DFT results

Q: What does r2SCAN+rVV10 with independent particles and HSE06's gap, at 589 nm give for MgV2Se3 [No. 193] (gap: HSE06, wavelength: 589, thickness: 500)?
A: The refractive index n at 589 nm (below the direct band gap) is 2.77 and the birefringence Δn at 589 nm for a photon energy below the direct gap is 0.127.

Q: What does r2SCAN+rVV10 with independent particles and G0W0's gap, at 589 nm give for wurtzite MgTe (gap: G0W0, wavelength: 589, thickness: 500)?
A: The refractive index n at 589 nm (below the direct band gap) is 2.26 and the birefringence Δn at 589 nm for a photon energy below the direct gap is 0.017.